crystal & system & functional & remark & isotropic ¹¹⁵In HFCC [MHz] & smallest-magnitude principal value of the ¹¹⁵In hyperfine tensor [MHz] & principal value of A(¹¹⁵In) with the second-largest magnitude [MHz] & ¹¹⁵In A-tensor principal value (largest by absolute value) [MHz] \\
\hline
amorphous InGaZnO4 & In atom (neighbours O at 2.14, 2.14, 2.15, 2.17 and 2.25 Å; nearest metal In at 3.19 Å; 4.31 Å from the defect) at an O vacancy holding one H (charge 0; as H on metal; the missing O was bonded to 1 In, 1 Ga and 1 Zn; nearest metals Ga at 1.8 Å, In at 2.0 Å, Zn at 2.5 Å, Zn at 2.8 Å and Ga at 3.6 Å) & LAK on r2SCAN geometries & not checked against measurements; a learned potential made the glass; it may ionize in a larger cell; the isotropic part lacks core polarization; this form is never the stable one in HSE06 & 69.0 & 68.0 & 68.0 & 71.0 \\